DFT results

Q: What does RPBE//r2SCAN+rVV10 give for the reaction Mg* + BBr3(g) → [1 B in Mg's place, with 1 Br adsorbed]* + MgBr2(g) at a top Mg atom (originally bonded to 5 O) on (100)-oriented MgO with a clean surface (periodic surface cell, 1.41 nm² in area) (remark: not checked against measurements)?
A: The conversion reaction energy is 0.18 eV.

Task: estimate the rev-vdW-DF2//r2SCAN+rVV10 result for the reaction Hf* + 2 Al(C2H5)3(g) → [2 Al in Hf's place, with 2 C2H5 adsorbed]* + Hf(C2H5)4(g) at a top Hf atom (originally bonded to 6 O) on bare monoclinic HfO2(-111) (1.31 nm² cell) (remark: not checked against measurements; a state may be metastable).
Answer: conversion reaction energy -0.38 eV

Task: estimate the RPBE//r2SCAN+rVV10 result for the reaction Zn* + In(CH3)3(g) → [1 In in Zn's place, with 1 CH3 adsorbed]* + Zn(CH3)2(g) at a top Zn atom (originally bonded to 3 O) on bare wz-ZnO(10-10) (periodic surface cell, 1.34 nm² in area) (remark: not checked against measurements).
Answer: conversion reaction energy -0.77 eV